First-principles data

W substituting for Al at the Σ9 (221)[1-10] symmetric tilt grain boundary in CsCl-type RuAl, substituting on the most compressed Al site, one solute atom per 0.80 nm²
functional: r2SCAN meta-GGA
remark: not checked against measurements
energy of the segregated solute minus that of the solute on a substitutional site in bulk RuAl: 0.58 eV

Ru-site Si at the commensurate RuAl(110)/TiN(111) heterointerface, Ti-terminated on the TiN side, substituting on the most compressed Ru site, one solute atom per 1.64 nm², matched at 13:21 surface cells, rotated by 11.3°, TiN strained by 1.7% and -1.2%
functional: r2SCAN meta-GGA
remark: not checked against measurements; an idealized interface, with no sites tried inside the TiN
energy of the segregated solute minus that of the solute on a substitutional site in bulk RuAl: 0.13 eV

Ru replacing Al at the coincidence interface of RuAl(110) with O-terminated α-quartz SiO2(0001), substituting for Al 0.6 Å from the interface plane, one antisite atom per 1.26 nm², matched at 10:6 surface cells, rotated by 0°, SiO2 strained by 1.1% and -1%
functional: r2SCAN meta-GGA
remark: not checked against measurements; an idealized interface, with no sites tried inside the SiO2; the partner has distorted; the host has moments that may be an artifact; the interface was relaxed in a higher electronic state
energy of the segregated solute minus that of the solute on a substitutional site in bulk RuAl: 0.17 eV

Al in place of Ru at the RuAl(110) / 3C-SiC(111) (Si-terminated) coincidence interface, one antisite atom per 1.64 nm², matched at 13:20 surface cells, rotated by 16.1°, SiC strained by 0.8% and -1.3%
functional: RPBE
remark: not checked against measurements; an idealized interface, with no sites tried inside the SiC
solute segregation energy to the energetically preferred site from a substitutional site in bulk RuAl (negative if bound): -0.37 eV

Cu incorporated on an interfacial Al lattice site in a commensurate RuAl(110)/Ti(0001) heterostructure, substituting for Al 1.3 Å from the interface plane, one solute atom per 1.26 nm², matched at 10:18 surface cells, rotated by 5.3°, Ti strained by -2.2% and -4.2%
functional: r2SCAN meta-GGA
remark: not checked against measurements; an idealized interface, with no sites tried inside the Ti; a lower structure may exist; a lower, rearranged form isn't counted
energy of the segregated solute minus that of the solute on a substitutional site in bulk RuAl: -0.54 eV